First-principles data

bare TiN(100), Mo(CO)6 adsorbed on a full inhibitor layer of diethyl sulfide (bound by Et2S → C2H5S* + C2H5*; 2.2 per nm²), less one molecule per cell,, 1.78 nm² cell
functional: transition-state theory on rev-vdW-DF2//r²SCAN+rVV10
remark: not checked against measurements; the inhibitors move aside, over an unknown barrier; with estimated vibrations
Ea(molecular desorption, 250 °C) in the Arrhenius rate law: 0.78 eV
base-10 logarithm of the rate constant for desorption of the intact molecule in s⁻¹ at 150 °C: 9.5
base-10 logarithm of the rate constant for desorption of the intact molecule in s⁻¹ at 250 °C: 11.3
base-10 logarithm of the rate constant for desorption of the intact molecule in s⁻¹ at 350 °C: 12.5

a-HfO2 slab with 6.7 surface OH per nm², tris(cyclopentadienyl)lanthanum adsorbed on a full inhibitor layer of aniline (bound by aniline + OH* → C6H6N* + H2O; 4.2 per nm²), 1.19 nm² of surface per supercell
functional: transition-state theory on ωB97M-V//r²SCAN+rVV10
remark: not checked against measurements; one patch of a glass that a learned potential made; with estimated vibrations
Ea(molecular desorption, 250 °C) in the Arrhenius rate law: 1.03 eV
base-10 logarithm of the rate constant for desorption of the intact molecule in s⁻¹ at 150 °C: 5.2
base-10 logarithm of the rate constant for desorption of the intact molecule in s⁻¹ at 250 °C: 7.6
base-10 logarithm of the rate constant for desorption of the intact molecule in s⁻¹ at 350 °C: 9.2

a-SiO2 slab with 4.1 surface OH per nm², MoO2Cl2 adsorbed on a full inhibitor layer of phenylphosphonic acid (bound by PhPO3H2 + OH* → PC6H6O3* + H2O; 3.4 per nm²), less one molecule per cell,, 1.45 nm² of surface per supercell
functional: transition-state theory on rev-vdW-DF2//r²SCAN+rVV10
remark: not checked against measurements; one patch of a glass that a learned potential made; the slab has a lower form; with estimated vibrations
Ea(molecular desorption, 400 °C) in the Arrhenius rate law: 1.15 eV
base-10 logarithm of the rate constant for desorption of the intact molecule in s⁻¹ at 250 °C: 7.0
base-10 logarithm of the rate constant for desorption of the intact molecule in s⁻¹ at 400 °C: 9.5
base-10 logarithm of the rate constant for desorption of the intact molecule in s⁻¹ at 550 °C: 11.1

bare W(110) surface, (cyclopentadienyl)tris(dimethylamido)zirconium adsorbed on a full inhibitor layer of (dimethylamino)trimethylsilane (bound by SiMe3(NMe2) → SiC5H14N* + ½ H2; 2.0 per nm²), 1.48 nm² of surface per supercell
functional: transition-state theory on optB88-vdW//r²SCAN+rVV10
remark: not checked against measurements; with estimated vibrations
Ea(molecular desorption, 250 °C) in the Arrhenius rate law: 0.88 eV
base-10 logarithm of the rate constant for desorption of the intact molecule in s⁻¹ at 150 °C: 8.5
base-10 logarithm of the rate constant for desorption of the intact molecule in s⁻¹ at 250 °C: 10.5
base-10 logarithm of the rate constant for desorption of the intact molecule in s⁻¹ at 350 °C: 11.9

bare Ru(0001) surface, bis(cyclopentadienyl)cobalt adsorbed on a full inhibitor layer of butanethiol (bound by BuSH → C4H9S* + ½ H2; 5.7 per nm²), 1.57 nm² of surface per supercell
functional: transition-state theory on rev-vdW-DF2//r²SCAN+rVV10
remark: not checked against measurements; with estimated vibrations
Ea(molecular desorption, 250 °C) in the Arrhenius rate law: 0.43 eV
base-10 logarithm of the rate constant for desorption of the intact molecule in s⁻¹ at 150 °C: 11.3
base-10 logarithm of the rate constant for desorption of the intact molecule in s⁻¹ at 250 °C: 12.3
base-10 logarithm of the rate constant for desorption of the intact molecule in s⁻¹ at 350 °C: 13.0